First-principles data

We ran DD-PBE0 on HSE06 geometries on Li on Zn's site next to interstitial F in InGaZnO4 in P2/m (Ga and Zn ordered in rows, charge +1, spin 3/2, about C1 symmetry, nucleus: In with 6 O at 2.15 to 2.25 Å, 5.08 Å from the atom with the most spin) and found that its e²Qq/h of ¹¹⁵In is 198 MHz and its local spin population from Voronoi analysis is -0.001 electrons.

We ran DD-PBE0 on HSE06 geometries on a complex of molybdenum substituting for indium and an indium vacancy in cubic indium oxide (charge +1, spin 1/2, on the In site with 6 O at a mean 2.18 Å and the In site with 6 O at a mean 2.19 Å, about C1 symmetry, nucleus: In with 6 O at 2.15 to 2.20 Å, 4.51 Å from the atom with the most spin) (remark: this charge is never the stable one) and found that its e²Qq/h of ¹¹⁵In is 145 MHz and its local spin population from Voronoi analysis is 0.000 electrons.